Simulation summary

Calculations on the (010) surface plane of monoclinic Ge5Sn [P2_1/m] (H-terminated 8.2 Å slab) with MS0 yield an ionization potential (IP) of 4.65 eV.
Calculations on the (100) surface of Na2CdGeO4 [I-4] (10.3 Å film) with GGA-PBEsol yield an ionization potential (IP) of 6.12 eV.
With HSE, we obtain for the (100) surface plane of tetragonal AlMg2NaS4 [I-42m] (film 15.0 angstroms in thickness) an ionization potential (IP) of 6.67 eV.
With r²SCAN, we obtain for a (001)-cut slab of CaF6Ti (≈8 Å thick, F → Cl substitution at the outermost F sites) an ionization potential (IP) of 8.52 eV.
With HSE12, we obtain for a sheet of Si2Te2I [P-1] (2 layers) an ionization potential (IP) of 5.51 eV.
Calculations on the (001) surface plane of orthorhombic ordered Ge0.25Si0.75 [Pmmn] (H-terminated 16.4 Å slab) with r²SCAN yield an ionization potential (IP) of 4.89 eV.
Calculations on the (010) surface of AgSbS2 [P2/c] (11.4 Å film) with DFT-LDA yield an ionization potential (IP) of 4.83 eV.
With vdW-DF3-opt1, we obtain for a (11-20)-cut slab of BeP2Rb4 (thickness: approx. 9 Å, indexing: ordered cell, substitution: Sn for outermost Be) an ionization potential (IP) of 2.86 eV.
With rVV10, we obtain for a 2D form of trigonal BiGeTe3 [P-31m] (1-layer-thick film) an ionization potential (IP) of 5.42 eV.
With GGA-PBEsol, we obtain for the (100) surface plane of orthorhombic ordered Mg0.5Cd0.5S0.5Se0.5 [Pmn2_1] (film 10.4 angstroms in thickness) an ionization potential (IP) of 6.07 eV.
With HISS+SOC, we obtain for the (11-20) surface plane of trigonal ordered In0.5Ga0.5P0.25Sb0.75 [P3m1] (film 6.5 angstroms in thickness) an ionization potential (IP) of 5.47 eV.
Calculations on the (010) surface plane of monoclinic F4HgNa2 [C2/m] (film 8.5 angstroms in thickness) with HSE yield an ionization potential (IP) of 7.35 eV.